Compound & Symmetry & Case & experiment & Method & Remark & Result \\
\hline
Sc$_{3}$W$_{3}$Bi$_{2}$ & Amm2, #38 & P = 2 GPa & - & GGA-PBE & - & volume 20.8 Å^3/atom \\
Rh$_{2}$Co$_{4}$CuAl$_{7}$ & Amm2, #38 & - & - & GGA-PBEsol & - & unit-cell parameter a 2.872 angstrom; b-axis length 4.097 angstrom; length of lattice vector c 28.71 angstrom; density ρ 6.822 g/cm³; mean NN distance 2.466 angstrom; minimum distance from Rh to its nearest neighbors 2.502 angstrom \\
Ge2CO6 & C222 & - & - & r²SCAN & - & volume 13.0 Å^3/atom \\
A15 Mo$_{3}$Si & - & - & formation enthalpy = -116.5 kJ/mol (cubic) & GGA-PBEsol & - & formation energy per atom -0.37 eV atom⁻¹ \\
MgF$_{2}$ & Pbcn, #60 & - & MgF2 (P42/mnm): optical gap = 11.8 eV (single crystal, approximate one-photon absorption edge) & LDA & - & computed bandgap 6.71 eV \\
TaNb$_{3}$V$_{4}$O$_{20}$ & Pm, #6 & - & - & PBE+U & - & unit-cell parameter a 7.089 angstrom; b-axis length 5.638 angstrom; length of lattice vector c 12.10 angstrom; angle between the a and c axes of the conventional cell 90.10 ° \\
FeNbO$_{4}$ & F222, #22 & - & - & PBE+U & - & largest single-site spin moment (m$_{max}$) 4.154 μ_B \\
Mg3ZnO4 & Cmmm & - & - & MACE-MPA-0 (machine-learned potential) & - & VRH shear modulus G 96.06 GPa; Young's modulus (Voigt–Reuss–Hill average) 238.6 GPa; relative energy vs. the R$\bar{3}$m polymorph -4.54 meV atom⁻¹ \\
Ag$_{2}$La$_{2}$Si$_{3}$O$_{10}$ & I4/mmm, #139 & - & - & r²SCAN & - & m$_{h}$* (harmonic average over directions) 1.963 m0 \\
Li2MnAlF7 & Imma & - & - & r²SCAN & - & magnetization M 0.00 Bohr magnetons per atom \\
WMoO$_{6}$ & - & two-dimensional (2D) nanosheet, strained +1.5% along both in-plane axes & - & GGA-PBEsol & doubtful & work function φ 7.92 eV \\
CuCoAl$_{2}$ & P4/mmm, #123 & - & - & PET-OMat-S (machine-learned potential) & - & VRH shear modulus G 62.89 GPa; Young's modulus (Voigt–Reuss–Hill average) 164.6 GPa; elastic stiffness coefficient c$_{11}$ 265.0 GPa; elastic stiffness coefficient c$_{12}$ 46.76 GPa; elastic stiffness coefficient c$_{13}$ 122.5 GPa; elastic stiffness coefficient c$_{33}$ 180.4 GPa \\